Formula & Space group & System & Method & Remark & Result \\
\hline
Y$_{2}$CoZnC & P4/mmm & - & DFT-r2SCAN & - & density of states within about 0.2 eV of the Fermi level 0.554 states/eV per atom; Drude plasma energy (mean over directions) 4.068 eV; Drude plasma energy (in the basal plane) 3.421 eV; Drude plasma energy (along c) 5.123 eV; resistivity times mean free path, ρλ (mean over directions) 13.35 10⁻¹⁶ Ω m²; resistivity times mean free path, ρλ (in the basal plane) 19.03 10⁻¹⁶ Ω m² \\
WPt$_{8}$ & I4/mmm & - & rev-vdW-DF2 & - & density of states within about 0.2 eV of the Fermi level 0.926 states/eV per atom \\
Sc$_{3}$Se$_{2}$S$_{2}$ & C2/m & +3% biaxial strain in the (001) plane & DFT-PBEsol & - & density of states within about 0.2 eV of the Fermi level 0.304 states/eV per atom; energy relative to the unstrained cell 16.86 meV/atom; mean in-plane stress, positive in tension 4.165 GPa \\
Zr$_{3}$AuZn$_{2}$ & P4/mmm & - & DFT-PBEsol & - & density of states within about 0.2 eV of the Fermi level 0.725 states/eV per atom; Drude plasma energy (mean over directions) 3.384 eV; Drude plasma energy (in the basal plane) 3.501 eV; Drude plasma energy (along c) 3.138 eV; resistivity times mean free path, ρλ (mean over directions) 16.09 10⁻¹⁶ Ω m²; resistivity times mean free path, ρλ (in the basal plane) 14.75 10⁻¹⁶ Ω m² \\
Hf$_{3}$TiPb$_{2}$ & Fmm2 & - & DFT-r2SCAN & - & density of states within about 0.2 eV of the Fermi level 0.409 states/eV per atom \\
Sr$_{2}$Fe$_{2}$OS$_{2}$Cl$_{2}$ & I4/mmm & +2% uniaxial strain along [001] & DFT-PBEsol & - & density of states within about 0.2 eV of the Fermi level 0.399 states/eV per atom; spin polarisation near the Fermi level -69.81 %; largest spin moment on one atom 3.353 μB; energy relative to the unstrained cell 1.834 meV/atom; uniaxial stress, positive in tension 1.625 GPa \\
ScPd$_{2}$Ag & P4/mmm & - & DFT-PBEsol & - & density of states within about 0.2 eV of the Fermi level 0.322 states/eV per atom; mean Fermi velocity 2.560 10⁵ m/s; shear modulus (Hill average) 62.73 GPa; Young's modulus (Hill average) 165.4 GPa; elastic constant C11 214.8 GPa; elastic constant C12 109.0 GPa \\
InCu3O2 & R-3m & at 15 GPa & DFT-r2SCAN & - & density of states within about 0.2 eV of the Fermi level 0.134 states/eV per atom; Drude plasma energy (mean over directions) 2.865 eV; Drude plasma energy (in the basal plane) 3.207 eV; Drude plasma energy (along c) 2.014 eV; resistivity times mean free path, ρλ (mean over directions) 36.52 10⁻¹⁶ Ω m²; resistivity times mean free path, ρλ (in the basal plane) 29.97 10⁻¹⁶ Ω m² \\
Heusler TiFe$_{2}$Sn & Fm-3m & - & DFT (LDA) & - & density of states within about 0.2 eV of the Fermi level 0.255 states/eV per atom; mean Fermi velocity 1.670 10⁵ m/s \\
TiCuZn & P4mm & - & HISS & - & density of states within about 0.2 eV of the Fermi level 0.564 states/eV per atom \\
In3AlAs2Bi2 & P3m1 & on the lattice of In3AlAs2Sb2 & vdW-DF-cx & - & density of states within about 0.2 eV of the Fermi level 0.136 states/eV per atom \\
Sc2Au2CuZnAl2 & P-4m2 & - & HSE12 & - & density of states within about 0.2 eV of the Fermi level 0.164 states/eV per atom \\
Pd5Pb & C2/m & - & DFT-HSE06 & - & density of states within about 0.2 eV of the Fermi level 0.368 states/eV per atom \\
Zn2PtAg & Pmmm & - & optB88-vdW & - & density of states within about 0.2 eV of the Fermi level 0.309 states/eV per atom; mean Fermi velocity 9.554 10⁵ m/s \\
CaLuRh$_{2}$ & P4/mmm & - & DFT-r2SCAN & doubtful & density of states within about 0.2 eV of the Fermi level 0.368 states/eV per atom; mean Fermi velocity 6.828 10⁵ m/s \\
Zr4AlN3 & Pm-3m & - & DFT (LDA) & - & density of states within about 0.2 eV of the Fermi level 0.341 states/eV per atom \\
VGeAs & I4mm & on the lattice of NbGeAs & DFT-r2SCAN & - & density of states within about 0.2 eV of the Fermi level 0.604 states/eV per atom; mean Fermi velocity 3.054 10⁵ m/s \\
4H-Ag & P63/mmc & - & optB88-vdW & - & density of states within about 0.2 eV of the Fermi level 0.274 states/eV per atom; mean Fermi velocity 13.92 10⁵ m/s \\
Li$_{6}$Ag$_{2}$B & Fm-3m & - & optB86b-vdW & - & density of states within about 0.2 eV of the Fermi level 0.416 states/eV per atom \\
BaSrCaFeO5 & Imm2 & at 8 GPa & optB86b-vdW & - & density of states within about 0.2 eV of the Fermi level 0.368 states/eV per atom; spin polarisation near the Fermi level -83.21 % \\
ZrPd$_{2}$Cd & Fm-3m & - & DFT (LDA) & - & density of states within about 0.2 eV of the Fermi level 0.626 states/eV per atom; mean Fermi velocity 4.995 10⁵ m/s \\
WAlO4 & Cmmm & -1.5% uniaxial strain along [001] & rMS-RPBEl & - & density of states within about 0.2 eV of the Fermi level 0.199 states/eV per atom; energy relative to the unstrained cell 2.893 meV/atom; uniaxial stress, positive in tension -5.854 GPa \\
Sn$_{2}$GeSi & Pmm2 & - & DFT-r2SCAN & - & density of states within about 0.2 eV of the Fermi level 0.035 states/eV per atom \\
LaTiCu2Ga & I-4m2 & on the lattice of LaTiIr2Ga & optB86b-vdW & - & density of states within about 0.2 eV of the Fermi level 0.900 states/eV per atom \\